DFT results

At the DSH level, Pb4Cd2O4BrCl3 (P1) (+1.5% biaxial strain in the (010) plane) shows a calculated Eg (direct) of 4.208 eV.
At the r²SCAN level, Pt2AgAuGa4 (Pm) shows an E_f of -0.4 eV/atom.
At the PET-OMat-S (machine-learned potential) level, tetragonal intermetallic Pt5Mn (P4/mmm, #123) (remark: not the ground state) shows an E_f of -0.2 eV/atom.
According to r²SCAN+D4, monoclinic C4H6N2S3 (P21/c, #14) (remark: doubtful) has a hole conductivity effective mass (directional harmonic mean) of 4.616 m_0.
At the GGA-PBEsol level, Pd2Si (P63/mmc) shows a density of states within about 0.2 eV of the Fermi energy of 0.460 states/eV per atom.
At the TM level, monoclinic PbCd3S4 (lead cadmium sulfide) (Pm, #6) (remark: doubtful: it relaxed to a cell whose proportions differ from the given one's by over 8%) shows a hole conductivity effective mass (directional harmonic mean) of 0.994 m_0 and a median optical transition energy E_med of 4.832 eV.
According to WC, tetragonal intermetallic Zr2Ag (I4/mmm, #139) has a density of states within about 0.2 eV of the Fermi energy of 0.663 states/eV per atom and a Fermi velocity averaged over the Fermi surface of 3.941 10⁵ m/s.
According to PET-OMAD-S (machine-learned potential), monoclinic Au3BiSe4 (gold bismuth selenide) (C2/m, #12) has a lowest zone-centre optic mode frequency (negative when imaginary) of -89.30 cm⁻¹.